Simulation summary

Crystal, Space group, Method, Width of the hyperbolic frequency range [eV], Average interband ε₂ between 800 and 2500 nm
BaZn11, "I4_1/amd, tetragonal", r²SCAN, 0.00, 59